Mg2Hg2S3Se (P3m1)
functional: r²SCAN
lowest optical phonon at the zone centre (negative if imaginary): 21.66 cm⁻¹

RbScO2 (P4/nmm), pressurized to 3 GPa
functional: LDA (VWN)
remark: doubtful: it includes the strain energy of another functional's geometry
enthalpy relative to the P63/mmc structure: 93.87 meV/atom